{"formula": "carbon-doped oxide (SiCOH) with two CH3 for every three Si (amorphous Si27C18O45H54 model)", "case": "one CH4 molecule, at one cell's lowest site, centred 3.05 Å from the nearest atom of the undisturbed glass, closest contact H to H 2.53 Å, at rest", "xc": "r2SCAN+rVV10", "remark": "the glass is a bond-switching model", "13th highest harmonic normal-mode frequency of the gas species with the glass network fixed [cm-1]": 130}
{"formula": "a-Si3N4 with an areal density of 4.3 per nm² for NH2 and 4.3 per nm² for NH", "case": "reaction [C4H11N]* + MoO2Cl2 → [C4H11N]·MoO2Cl2 at a full inhibitor layer of butylamine (bound by BuNH2 → C4H11N*; 1.7 per nm²), 1.16 nm² cell", "xc": "rev-vdW-DF2//r2SCAN+rVV10", "remark": "not checked against measurements; an unconfirmed saddle; its edge-sharing tetrahedra may be unusually reactive; one patch of a glass that a learned potential made; the slab has a lower form", "ETS − E(separated reactants) [eV]": -0.91, "activation barrier from the adsorbed state [eV]": 0.73}
{"formula": "3C-SiC", "sg": "F-43m", "case": "interstitial H, in its lowest form at each charge", "xc": "r2SCAN", "remark": "not checked against measurements", "lowest eigenvalue of the elastic dipole tensor in charge state +1, with the Fermi level at the VBM (positive for lattice expansion) [eV]": -0.9, "P2 (principal elastic dipole components ordered P1 ≤ P2 ≤ P3, positive = expansive), q = +1, EF = E_VBM [eV]": 4.3, "elastic dipole tensor, max. principal value (q = +1, EF at VBM, > 0 for expansion) [eV]": 5.6}
{"formula": "Al_Ga near the a-SiO2/a-InGaZnO4 interface (model 2)", "case": "4.1 Å into the amorphous InGaZnO4 from interface 1", "xc": "HSE06", "remark": "one site in one model; shallow levels aren't counted", "charge state stable throughout the band gap of amorphous InGaZnO4 [e]": 0.00}
{"formula": "amorphous HfO2 with 6.7 OH per nm²", "case": "reaction O-H* + HfCp2Me2 → O-Hf(C5H5)Me2* + CpH (HfCp2Me2 = bis(cyclopentadienyl)dimethylhafnium) at a full inhibitor layer of butanethiol (bound by BuSH + OH* → C4H9S* + H2O; 3.3 per nm²), less one molecule per cell,, 1.19 nm² cell", "xc": "ωB97M-V//r2SCAN+rVV10", "remark": "not checked against measurements; one patch of a glass that a learned potential made", "ETS − E(separated reactants) [eV]": 0.32, "activation barrier from the adsorbed state [eV]": 1.26, "ΔETS = ETS(with inhibitor) − ETS(without inhibitor), best site on each surface [eV]": 0.27, "ΔE_rxn (separated reactants → adsorbed products) [eV]": -0.87, "ΔE, separated reactants → separated products [eV]": -0.45}
{"formula": "B2/RuSi(110) (CsCl-type, Ru/Si-terminated)", "xc": "rev-vdW-DF2", "minimum adsorbate–surface B–Si distance [angstrom]": 1.98, "minimum adsorbate–surface B–Ru distance [angstrom]": 2.03, "B–B bond distance in the adsorbate [angstrom]": 1.68}
{"formula": "one Fe atom on free-standing monolayer 1H-WSe2 with a vacancy of one W and three of its Se neighbours (cut from the upper face)", "xc": "rev-vdW-DF2 on r2SCAN+rVV10 geometries", "remark": "the same calculation in r2SCAN+rVV10 missed its lab check", "binding strength at the deepest site, measured from the isolated atom (positive if bound) [eV]": 5.29, "most favourable site energy, adatom on the perfect sheet taken as zero [eV]": -3.76}
{"formula": "a single Mo adatom on W(110) under 3% of biaxial compression", "xc": "RPBE", "remark": "not checked against measurements", "minimum activation energy for surface diffusion by hopping [eV]": 0.753}